First-principles data

compound  space group  theory  density of states within about 0.4 eV of the Fermi level [states/eV per atom]
HfNbSnS6  P3m1  DFT (r2SCAN)  0.233